r2SCAN+rVV10 predicts that Co$_2$Si$_3$Te$_3$ in R-3, rhombohedral has a bulk modulus of 105 GPa.
r2SCAN+rVV10 gives EuMg3(BF4)8 in C2/m a volume of 11.7 Å³ per atom.
r²SCAN gives Zr$_3$Al$_2$ in P4$_2$/mnm, tetragonal (remark: the magnetic order is undecided) a net moment of 0.05 μB per atom.
r²SCAN gives Ag2Ir2O7 in Imma a net moment of 0.00 μB per atom.
r²SCAN predicts that the (114) surface of MgSO4 in I41/a has a surface energy of 0.15 J/m².
r2SCAN+U+rVV10 predicts that Cs$_2$Lu$_2$Ti$_3$O$_{10}$ in C2/c, monoclinic has an energy of formation of -3.28 eV per atom.
r²SCAN predicts that CsCl-type nickel beryllide has a density of 6.48 g/cm³, an energy above competing phases of -81 meV/atom, a cohesive energy of 4.69 eV/atom and a states at Fermi level of 0.45 per eV per atom. Experiment gives it a density of 6.252 g/cm³ (X-ray density).
r2SCAN+rVV10 gives Na$_7$TlCl$_8$ in P4/mmm, tetragonal a density of 2.88 g/cm³, an energy above competing phases of 41 meV/atom and a cohesive energy of 3.29 eV/atom.
HSE06 gives V$_4$WMo$_3$O$_{22}$ in P1, triclinic a computed least direct gap of 2.94 eV.
r²SCAN predicts that 2H-silicon carbide has a hole mass in the lightest direction of 1.12 mₑ, a hole mass in the heaviest direction of 1.42 mₑ, a distance from the holes' edge to the other spin's of 0.00 eV and a holes' distance to the next band at their edge of 0.00 eV. Measurements on SiC (6H, P63mc) find a hole mass of 1 m_e.
r²SCAN predicts that Ca12Ga11Si12AsN36 in P1 has a volume of 12.1 Å³ per atom.
r2SCAN+rVV10 predicts that SbIF$_2$ in Pmn2$_1$, orthorhombic has a net moment of 0.00 μB per atom.
r²SCAN gives Pt$_3$Cu$_4$Zn in P6$_3$/mmc, hexagonal an energy of formation of -0.21 eV per atom.